Computed values

We ran DFT-LDA on Pca2₁ Hf0.5Zr0.5O2 with 6.25% Ce on the cation sites (in-plane cell vectors of the polar phase's (111) plane scaled by +2% biaxial strain, own orientation of lowest energy, one special quasi-random Hf15Zr15Ce2O64 cell) (remark: not checked against measurements) and found that its smallest of the three pseudocubic lattice parameters is 5.071 Å, its intermediate-length cell edge in the pseudocubic setting is 5.077 Å and its longest edge of the pseudocubic cell is 5.256 Å.
We ran LAK on r²SCAN geometries on an O atom (bonded to 3 In and 1 Ga; 2.61 Å from the defect) at an O vacancy holding two H (charge 0; as two H on metals; the missing O was bonded to 2 In, 1 Ga and 1 Zn; nearest metals Ga at 2.0 Å, In at 2.4 Å, Zn at 2.4 Å, In at 2.5 Å and In at 3.2 Å) in amorphous mixed oxide of indium, gallium and zinc in the atomic proportions 4:1:1 (remark: such values missed their lab check; a learned potential made the glass) and found that its ¹⁷O NMR quadrupolar coupling parameter C_Q is -1.36 MHz.
We ran PBEsol on r²SCAN+rVV10 geometries on an unsupported 6-cation-layer ZrO2 (001) slab cleaved from the centrosymmetric orthorhombic Pbcn phase (Miller indices referred to a 5.0 × 5.6 × 5.2 Å cell, 1 H2O adsorbed per 28 Å² surface cell on each side) (remark: not checked against measurements; the Pbcn crystal isn't quite a minimum; it may have no barrier to the lower form; only metastable) and found that its formation energy relative to monoclinic P21/c bulk and gas-phase H2O at 0 K is 362.6 meV per cation.
We ran r²SCAN+rVV10 on the reaction CH3* + H* → CH4(g) (recombinative desorption) at two neighbouring rebonded atoms at a step's foot (Si-CH3 and Ge-H) on otherwise clean Si(001)-(2×1) with rebonded SB step edges (4.73 nm² supercell) (remark: this method missed its lab check on barriers; its electronic state is in doubt; other bonds change too; the steps were kept buckled, though a level form with spins is lower in some methods) and found that its Eb,rev referenced to the adsorbed products is 1.21 eV.
We ran BEEF-vdW + harmonic transition-state theory on rescaled rev-vdW-DF2 geometries and vibrations on inward diffusion of O at the Pt(111) surface (2.1 O atoms/nm², from its most stable site on the surface to that up to 2.15 Å deep) and found that its log₁₀[k(200 °C)/s⁻¹] is -20.2, its log₁₀[k(300 °C)/s⁻¹] is -14.4 and its log₁₀[k(400 °C)/s⁻¹] is -10.3.
We ran rev-vdW-DF2 on CHCHCHCHC adsorbed on Si-terminated hexagonal MoSi2(10-11) (remark: this method missed its lab check) and found that its formation energy relative to CH4(g) and H2(g) is 4.98 eV.
We ran ωB97M-V without VV10//ωB97X-D3(BJ) on gaseous MoO2H2 (name: dihydridodioxomolybdenum) and found that its dipole moment is 2.30 D.
When a single gas-phase pair of neutral Ru and Os atoms (lowest unrestricted SCF solution located) is calculated with scalar-relativistic ωB97M-V (remark: unlike r2SCAN's), the number of spin-up minus spin-down electrons with the atoms 1.6 Å apart is 0.00, the number of spin-up minus spin-down electrons with the atoms 1.8 Å apart is 0.00 and the number of spin-up minus spin-down electrons with the atoms 2 Å apart is 2.
When polar orthorhombic (Pca2_1) ZrO2, Ga on 6.25% of cation sites, Sc on 6.25% of cation sites, compensating O vacancies on 3.12% of O sites (zero stress, single Zr28Ga2Sc2O62 SQS, single domain, axis 1 ∥ long axis, axis 3 ∥ P (fluorite reference)) is calculated with r²SCAN+rVV10 (remark: the polar phase is strongly distorted; functionals disagree widely), the clamped-ion piezoelectric stress constant e33 is 0.46 C m⁻² and the e33^int is -2.50 C m⁻².
We ran PBEsol with a finer k-mesh on r²SCAN+rVV10 geometries on a shorted capacitor of polar (Pca21) Hf0.5Zr0.5O2 (001) between W(110) electrodes (8 cation planes thick, ordered alloy, bcc W strained to fit the film, abrupt single-domain model, polarization counted from cubic fluorite, with 1/2 N added for each outermost cation at its top interface, polarized toward the top interface) (remark: the same calculation in HSE06 missed its lab check) and found that its electron Schottky barrier height with polarization pointing away from the interface is 1.38 eV, its electron barrier Φe at the interface with positive bound polarization charge is 1.59 eV, its EF − EV at the interface that the polarisation points away from is 2.66 eV and its Φp (P pointing toward the interface) is 2.45 eV.
When Zn migration by the vacancy mechanism in RuAl (space group Pm-3m) (on Ru's site, paired with a vacancy of Ru) is calculated with optB86b-vdW on r²SCAN geometries (remark: the same calculation in r2SCAN missed its lab check; an upper bound), the diffusion activation energy at constant vacancy concentration is 2.10 eV.
When the decomposition of surface-bound CH2CN to surface-bound CHCN and hydrogen adatom on Mo(110) is calculated with rev-vdW-DF2, the stretched C-H bond length in the TS geometry (bond breaking) is 1.45 Å, the TS imaginary mode frequency with a frozen slab (absolute value) is 962 cm⁻¹, the net Bader charge of the adsorbate at the transition state is -1.73 e and the ΔE_ZPE‡ for the forward reaction is -0.18 eV.
When substitutional Ti on the Mo site with an adjacent H adatom in freestanding single-layer 2H-MoS2 is calculated with HSE06 hybrid DFT (remark: the same atoms are lower as another defect; such sites, shapes and spins missed their lab check), the dNN(Ti–S), q = -1 is 2.39 Å, the Bader partial charge on the Ti atom, cell charge -1 is 1.68 e, the dNN(H–S), q = -1 is 1.35 Å, the perpendicular height of the H atom above the sheet's outermost atomic plane for q = -1 is 1.21 Å and the Bader partial charge on the H atom, cell charge -1 is 0.05 e.
When the aqueous cleavage of the Si-O bond of Si(OH)2-O in the ring Si(OH)2O(Si(OH)2O)2 (a cluster model of strained SiO2) by HF2⁻ (microsolvated by 3 extra waters, 1 mol/L etchant, associative route) is calculated with ωB97M-V/C-PCM//B3LYP-D4 (remark: this method missed its lab check), the largest free energy barrier at 25 °C measured from the reactants or any preceding minimum is 48.4 kJ/mol and the log₁₀(k_TST/s⁻¹) per bond (25 °C, [etchant] = 1 M) is 4.3.
We ran r2SCAN meta-GGA on an interstitial O2 molecule in amorphous In-Ga-Zn oxide (In:Ga:Zn = 1:3:2) (adjacent to a void, where the charge 0 state is a triplet O2 molecule with no metal bound to either O, Fermi energy at the conduction band edge, relative to gaseous O2) (remark: a learned potential made the glass; not checked against measurements, and a related check on crystals missed; without dispersion; one site in one model) and found that its charged-state formation energy (q = 0) is 0.65 eV, its charged-state formation energy (q = -1) is 0.30 eV and its charged-state formation energy (q = -2) is 0.20 eV.
We ran ωB97M-V//ωB97X-D3(BJ) on the gas-phase dissociative electron attachment e⁻ + NiH(dmap) → NiH + dmap⁻ (dmap: 1-dimethylamino-2-propoxo) (remark: not checked against measurements) and found that its thermochemical threshold at 0 K is 1.81 eV.
We ran HSE06 on r²SCAN geometries on an extra Ga atom in amorphous SiO2 (charge +1, mean over cells) (remark: the same calculation in r2SCAN missed its lab check; a learned potential made the glass) and found that its activation barrier for moving 10 Å from the ground-state site is 0.56 eV.
When the reaction Si-O + H2S → Si-SH + H-O of one molecule with one Si-O bond in Si27C18O45H54 model of organosilicate glass (SiCOH) with a methyl-to-silicon ratio of 2:3 (for one representative 1.63 Å Si–O bond, attacked Si coordinated by 3 O and 1 C, leaving O by 2 Si, Si–O–Si angle 148°) is calculated with r²SCAN+rVV10 (remark: the glass is a bond-switching model), the zero-point contribution to the precursor-state energy (referenced to the gas-phase molecule and pristine glass) is 0.07 eV and the zero-point vibrational energy correction to the reaction energy (isolated molecule and bare glass as reactants) is 0.13 eV.
We ran r²SCAN on r²SCAN+rVV10 geometries on a Si atom (bonded to 4 I) of gaseous silicon tetraiodide (SiI4) (isolated molecule) and found that its Bader charge on Si in the ground state is 1.93 e and its Bader charge on Si in the core-hole state, including the charge of the hole is 0.39 e.
We ran RPBE//rev-vdW-DF2 on the reaction Ti(N(CH3)2)2(NH2)(Cp)* → Ti(N(CH3)2)2Cp(NH)* + H* on N/Ti-terminated TiN(100) (remark: this method puts whole depositions too far uphill) and found that its surface reaction energy ΔE, each adsorbate in its own cell is 0.38 eV.
When the gas-phase dissociation GeH2MeCl⁻ → GeH2Me⁻ + Cl is calculated with ωB97M-V//ωB97X-D3(BJ) (remark: not checked against measurements; the ion is at best metastable; a dipole-bound anion wouldn't show in this basis), the 0 K dissociation energy is 2.82 eV.
We ran r²SCAN + Boltzmann transport with a constant mean free path on T2-molybdenum borosilicide (relaxed using the r2SCAN functional) (remark: not checked against measurements) and found that its orbital magnetoresistance with the field perpendicular to the current (three-axis average, field × mean free path = 100 T nm) is 4.4 %, its orbital magnetoresistance with the field perpendicular to the current (three-axis average, field × mean free path = 1000 T nm) is 62 %, its relative resistivity change from orbital motion in a longitudinal magnetic field, averaged over three axes at Bℓ = 100 T nm is 2.4 % and its relative resistivity change from orbital motion in a longitudinal magnetic field, averaged over three axes at Bℓ = 1000 T nm is 25 %.
When an O atom (neighbours Ga at 1.90 Å (which has 4 O), Ga at 1.93 Å (4 O), Zn at 1.99 Å (3 O), Zn at 2.20 Å (4 O); 2.45 Å from the defect) at an O vacancy holding two H (charge +1; as two H on metals; the missing O was bonded to 2 Ga and 1 Zn; nearest metals Ga at 2.0 Å, Zn at 2.0 Å, Ga at 2.4 Å, Zn at 3.1 Å and Ga at 3.2 Å) in amorphous Ga-Zn oxide (Ga:Zn = 1:1) is calculated with HSE06 on r²SCAN geometries (remark: a learned potential made the glass; the structure isn't a minimum in HSE06; this form is never the stable one in HSE06), the isotropic hyperfine interaction constant of the ¹⁷O nucleus is -44.8 MHz, the ¹⁷O HFC tensor principal value of least magnitude is -36.2 MHz, the principal ¹⁷O hyperfine coupling constant of intermediate magnitude is -36.3 MHz and the ¹⁷O HFC tensor principal value of greatest magnitude is -61.8 MHz.
When an O atom (bonded to 4 In; 2.40 Å from the defect) at interstitial H (charge +1; as a hydroxyl; nearest metals In at 2.6 Å, In at 2.6 Å, Ga at 2.8 Å, In at 2.8 Å and In at 3.2 Å) in amorphous InGaO_x (In/Ga = 3/1) is calculated with r2SCAN meta-GGA (remark: such values missed their lab check; a learned potential made the glass; includes a lasting rearrangement of the glass), the ¹⁷O NMR quadrupolar coupling parameter C_Q is -1.86 MHz and the η (EFG) is 0.28.
When the aqueous cleavage of the Si-N bond of Si(NH2)3-NHSi(NH2)3 (a cluster model of silicon nitride) by HF with H3O⁺ (3 further explicit waters, etchant at 1 mol/L, its parts already together, associative path) is calculated with ωB97M-V/SMD//B3LYP-D4 (remark: this method missed its lab check; probably overstates the barrier, as another protonated group would leave first; ωB97M-V's Si-N barriers are far below those from measured etch rates), the largest free energy barrier at 25 °C measured from the reactants or any preceding minimum is 51.2 kJ/mol and the log₁₀(k_TST/s⁻¹) per bond (25 °C, [preassociated etchant] = 1 M) is 3.8.
When SiBr2I* → SiBr2* + I* on the Si-terminated TaSi2(10-12) surface is calculated with rev-vdW-DF2, the stretched Si-I bond length in the TS geometry (bond breaking) is 3.28 Å, the TS imaginary mode frequency with a frozen slab (absolute value) is 48 cm⁻¹, the net Bader charge of the adsorbate at the transition state is -0.54 e and the ΔE_ZPE‡ for the forward reaction is -0.01 eV.
When interstitial Al in diamond cubic Si (space group Fd-3m) (charge +2, spin 1/2, about Td symmetry, nucleus: Si with 4 Si at 2.35 to 2.36 Å, 9.73 Å from the atom with the most spin, mean of 12 alike) is calculated with PBEsol on HSE06 geometries (remark: another electronic state than HSE06's; not a gapped ground state in this method), the net unpaired spin inside the atomic Voronoi polyhedron is 0.005 electrons.
We ran r²SCAN-D4//ωB97X-D3(BJ) on the gas-phase dissociation MoCpMe(CO)3 → MoCp(CO)3 + CH3 (remark: not checked against measurements) and found that its energy required to break the bond at T = 0 K is 1.73 eV.
We ran PBEsol on r²SCAN geometries on Te_N at the (0001) extrinsic stacking fault in GaN (gallium(III) nitride) (space group No. 186) (in the q = +1 charge state) (remark: not checked against measurements) and found that its dopant segregation energy at the site closest to the fault plane, taken from the side of the polar fault with the lower dopant energy, negative values meaning segregation is favored is 0.155 eV and its minimum segregation energy over sites near the planar fault, for the side of the polar fault on which the defect has the lower energy, negative if bound to the fault is -0.027 eV.
We ran HSE06 hybrid DFT on free-standing 2H-MoTe2 monolayer containing Nb_Mo beside V_Te and found that its stable charge state at midgap Fermi level is -1 e, its highest thermodynamically stable charge state is 0.00 e and its lowest thermodynamically stable charge state is -1 e.
When a Ga atom (bonded to 4 O at 1.79 to 1.95 Å) in amorphous Ga-Zn oxide (Ga:Zn = 2:1) (defect-free, quenched sample 1) is calculated with r²SCAN with semicore states (remark: such values missed their lab check; a learned potential made the glass), the C_Q (e²qQ/h) of ⁷¹Ga is 16.6 MHz.
When an ordered monolayer of the phosphonic acid C11H23O3P (R-PO(OH)2 → RPO3H* + ½ H2, R = undec-10-enyl) on pristine (111) facet of Cu (surface density 5.21 molecules per nm², 2 in each cell) is calculated with rev-vdW-DF2, the number of gauche defects in the tails is 0 per cell, the average number of bonds formed with the substrate is 2.5 per molecule and the average O(molecule)–Cu(surface) bond distance is 2.08 Å.